Computed values

tetragonal intermetallic MgZnGa2 (space group P4/mmm, no. 123) was studied in r²SCAN, where its minimum over directions of the r2SCAN phonon-limited resistivity ρ at 300 K equals 6.80 μΩ cm, its maximum-to-minimum directional resistivity ratio from the r²SCAN functional equals 1.18, its r2SCAN electron-phonon resistivity at 77 K in the Ziman approximation equals 1.44 μΩ cm, its phonon-limited TCR at 300 K equals 0.347 % per K, its electron transport lifetime τtr at 300 K (Drude model, r2SCAN) equals 6.2 fs and its r2SCAN plasma frequency equals 10.46 eV.
The (010) surface of Sc2Si3 (space group Fdd2) was studied in r²SCAN, where its work function Φ equals 3.62 eV.
NdRh2Pd4InB (space group P4mm) was studied in r2SCAN, with independent particles, where its film extinction coefficient at 365 nm equals 2.59 and its index of refraction of the film at 365 nm equals 2.22.
orthorhombic Y2TeS2 (space group Immm, no. 71) was studied in r²SCAN, where its E_form equals -2.17 eV atom⁻¹.